Computed values

crystal; space group; case; theory; remark; result
alpha-aluminium oxide; -; Mg_{Al}-N_{O} complex, most stable configuration of each charge state; r2SCAN; "the supercell may bias an open shell's anisotropy; not checked against measurements"; "formation energy shift per percent of tensile biaxial (001) strain, q = -1, at EF = EV -272 meV/%; rate of change of the formation energy with uniaxial-stress tensile strain along [100], q = -1, Fermi energy at the valence band edge, lowest value over orientations -106 meV/%; max ∂E_form/∂ε for [100] uniaxial stress, tension positive, maximum taken over orientations, charge state q = -1, εF = VBM -86 meV/%"
β-gallia; No. 12; Ca_{Ga}-Ge_{Ga} complex, most stable configuration of each charge state; DD-r²SCAN; "the supercell may bias an open shell's anisotropy; not checked against measurements"; "formation energy shift per percent of tensile biaxial (001) strain, q = +1, at EF = EV -226 meV/%; strain derivative of the defect formation energy under uniaxial tension along [100], charge state +1, Fermi level at the VBM -53 meV/%"
tetragonal germanium oxide; -; Ga_{Ge}-Si_{Ge} complex, most stable configuration of each charge state; HSE06; "the supercell may bias an open shell's anisotropy; not checked against measurements"; "formation energy shift per percent of tensile biaxial (001) strain, q = +1, at EF = EV -25 meV/%; strain derivative of the defect formation energy under uniaxial tension along [100], charge state +1, Fermi level at the VBM -7 meV/%"
magnesia; -; F_{O}-Sc_{Mg} complex, most stable configuration of each charge state; r2SCAN; "the supercell may bias an open shell's anisotropy; not checked against measurements"; "lowest (most negative or least positive) strain derivative of the formation energy among defect orientations, (001) biaxial tension, charge state +1, Fermi level at the valence band maximum -137 meV/%; maximum dE_f/dε over defect orientations for biaxial tensile strain in the (001) plane, q = +1, EF at the VBM -90 meV/%; rate of change of the formation energy with uniaxial-stress tensile strain along [110], q = +1, Fermi energy at the valence band edge, lowest value over orientations -65 meV/%; max ∂E_form/∂ε for [110] uniaxial stress, tension positive, maximum taken over orientations, charge state q = +1, εF = VBM -43 meV/%"
alpha-quartz SiO2; P3221; Ge on Si's site next to interstitial Cu, in its lowest form at each charge; HSE06; "the supercell may bias an open shell's anisotropy; not checked against measurements"; "formation energy shift per percent of tensile biaxial (001) strain, q = +2, at EF = EV -30 meV/%; rate of change of the formation energy with uniaxial-stress tensile strain along [100], q = +2, Fermi energy at the valence band edge, lowest value over orientations -43 meV/%; max ∂E_form/∂ε for [100] uniaxial stress, tension positive, maximum taken over orientations, charge state q = +2, εF = VBM 10 meV/%"
monoclinic HfO2; P21/c; Y on Hf's site next to a vacancy of O, in its lowest form at each charge; r2SCAN; "the supercell may bias an open shell's anisotropy; not checked against measurements"; "rate of change of formation energy with (001) in-plane biaxial tensile strain at charge 0 -56 meV/%; dE_f/dε (uniaxial stress ∥ [100], tensile ε > 0, q = 0) -34 meV/%"
tetragonal hafnium orthosilicate; No. 141; Al_{Si}-Si_{Hf} complex, most stable configuration of each charge state; DD-r²SCAN; "the supercell may bias an open shell's anisotropy; not checked against measurements"; "formation energy shift per percent of tensile biaxial (001) strain, q = -2, at EF = EV -66 meV/%; rate of change of the formation energy with uniaxial-stress tensile strain along [100], q = -2, Fermi energy at the valence band edge, lowest value over orientations -66 meV/%; max ∂E_form/∂ε for [100] uniaxial stress, tension positive, maximum taken over orientations, charge state q = -2, εF = VBM 4 meV/%"